Mg2Zn3O5 (Cm), -1.2% biaxial strain in the (001) plane / PBEsol / energy difference ΔE with respect to the unstrained lattice: 1.643 meV/atom / half-trace of the in-plane stress tensor (compression negative): -1.722 GPa
Mg2ZnO3 (I4/mmm), +1.6% biaxial strain in the (001) plane / rigid-ion Morse (force field) / energy difference ΔE with respect to the unstrained lattice: 4.578 meV/atom / half-trace of the in-plane stress tensor (compression negative): 4.690 GPa
rhombohedral B$_{5}$P$_{3}$As$_{2}$ (R3m, #160), +1.5% uniaxial strain parallel to [0001] / PET-OMAD-S (machine-learned potential) / energy difference ΔE with respect to the unstrained lattice: 2.912 meV/atom / uniaxial stress (tension positive): 4.854 GPa
orthorhombic SnCdCu$_{2}$Te$_{2}$S$_{2}$ (Fmm2, #42), +2% (001) biaxial strain / PBEsol / energy difference ΔE with respect to the unstrained lattice: 3.858 meV/atom / half-trace of the in-plane stress tensor (compression negative): 1.221 GPa
orthorhombic Sn$_{2}$CSi$_{5}$ (Cmm2, #35), -2.25% uniaxial strain parallel to [010] / r2SCAN / energy difference ΔE with respect to the unstrained lattice: 4.911 meV/atom / uniaxial stress (tension positive): -3.440 GPa
rhombohedral Ga$_{3}$InCd$_{2}$O$_{8}$ (R$\bar{3}$m, #166), +1.2% (0001) biaxial strain / MACE-MPA-0 (machine-learned potential) / energy difference ΔE with respect to the unstrained lattice: 2.728 meV/atom / half-trace of the in-plane stress tensor (compression negative): 2.875 GPa
orthorhombic CuNi (Pmmn, #59), +1.5% (001) biaxial strain / MEAM (force field) / energy difference ΔE with respect to the unstrained lattice: 4.497 meV/atom / half-trace of the in-plane stress tensor (compression negative): 4.099 GPa
trigonal Zn$_{2}$CdS$_{2}$Te (P3m1, #156), -0.5% (11$\bar{2}$0) biaxial strain / Stillinger-Weber (force field) / energy difference ΔE with respect to the unstrained lattice: 0.526 meV/atom / half-trace of the in-plane stress tensor (compression negative): -0.709 GPa
chlorargyrite (silver(I) chloride), -2% (111) biaxial strain / PBE / energy difference ΔE with respect to the unstrained lattice: 1.850 meV/atom / half-trace of the in-plane stress tensor (compression negative): -0.631 GPa
monoclinic NbTaC$_{2}$ (C2/m, #12), +0.8% uniaxial strain parallel to [001] / PET-OMat-S (machine-learned potential) / energy difference ΔE with respect to the unstrained lattice: 0.906 meV/atom / uniaxial stress (tension positive): 3.157 GPa
rhombohedral Ga$_{4}$InN$_{5}$ (R3m, #160), -1.5% (0001) biaxial strain / GFN1-xTB (tight binding) / energy difference ΔE with respect to the unstrained lattice: 3.753 meV/atom / half-trace of the in-plane stress tensor (compression negative): -3.026 GPa
cubic In$_{4}$SbAs$_{3}$ (P$\bar{4}$3m, #215), shear strain of +3.38% between the [110] and [001] directions / GFN1-xTB (tight binding) / energy difference ΔE with respect to the unstrained lattice: -5.305 meV/atom / shearing stress: 0.301 GPa
rhombohedral Zn$_{2}$STe (R3m, #160), +2.25% uniaxial strain parallel to [0001] / PBEsol / energy difference ΔE with respect to the unstrained lattice: 3.518 meV/atom / uniaxial stress (tension positive): 2.023 GPa
Ti2Sn3S10 (C2/m), +0.75% uniaxial strain along [010] / rev-vdW-DF2 / energy difference ΔE with respect to the unstrained lattice: 0.456 meV/atom / uniaxial stress (tension positive): 0.883 GPa
TaWMo2 (P2/m), +2% biaxial strain in the (001) plane, other dimensions held / PET-OMAD-S (machine-learned potential) / energy difference ΔE with respect to the unstrained lattice: 21.01 meV/atom / half-trace of the in-plane stress tensor (compression negative): 10.15 GPa
orthorhombic niobium(V) oxide (Cmmm, #65), -2.4% uniaxial strain parallel to [100] / PBE / energy difference ΔE with respect to the unstrained lattice: 5.526 meV/atom / uniaxial stress (tension positive): -5.138 GPa